Calculated properties

According to r2SCAN+U ΔSCF, scaled to measurement, monoclinic Li2Sr2ScGaN4 (P21, #4) has an estimated E_abs (Ce³⁺, lowest 4f→5d) of 1.84 eV.
According to DFT-PBEsol, the (112) surface plane of tetragonal Ir4BeB2P (I4/mcm, #140) has a specific surface energy of 1.21 J m⁻².